First-principles data

Li2CdPb (Fm-3m), Hg substituting for Cd, 1 in 8 / r2SCAN / substitution energy: -0.2 eV